We ran r²SCAN with spin–orbit coupling on CsPtHCl$_{6}$ in P1, triclinic and found that its valence-band spin splitting Δ$_{v}$ is 32 meV and its energy separation of the spin-split conduction bands is 0.00 meV.